Calculated properties

[rev-vdW-DF2] NH* dissociation to H* and N* on the Mo(321) surface (remark: not checked against measurements): ΔE_r (each adsorbed species calculated separately) = -0.26 eV